Computed values

When amorphous Al2O3 with a surface fluorine density of 7.2 nm⁻² is calculated with r²SCAN ΔSCF on r²SCAN+rVV10 geometries (remark: its lab check passed, but had no case like this; one small patch, and a learned potential made the glass; the surface is metastable, as it has a lower form; its calibration, in a metal, may not carry over), the Al 2p3/2 core-level binding energy of an interior atom about 5 Å below the surface (relative to vacuum, calibrated against one experimental peak) is 81.18 eV.
We ran CCSD(T)//ωB97X-D3(BJ) on the gas-phase reaction MoOCl4 + Si(CH3)(OSiH3)3 → MoO(CH3)Cl3 + SiCl(OSiH3)3 (second reactant: a molecular model of a methyl; surface modeled: a low-k organosilicate) (remark: not checked against measurements) and found that its reaction enthalpy ΔHr (298 K) is -10.0 kJ mol⁻¹.
We ran r²SCAN with half a core hole on the mean spectrum of 8 random O atoms in amorphous In-Ga-Zn oxide (In:Ga:Zn = 2:1:2) (defect-free, quenched sample 3, 1 eV broadening, energy scale calibrated to ZnO's measured peak) (remark: such values missed their lab check; a learned potential made the glass) and found that its photon energy at which the O K-edge absorption cross section first reaches 0.25 Mb is 531.80 eV, its E_centroid (O K-edge XAS, 528–548 eV) is 538.82 eV and its O K-edge XAS peak position (only peak) is 535.9 eV.
We ran PBE0-D3(BJ)//ωB97X-D3(BJ) on the gas-phase dissociative electron attachment e⁻ + NClBr2 → NBr2 + Cl⁻ (remark: not checked against measurements) and found that its thermochemical reaction threshold ΔE(0 K) is -2.01 eV.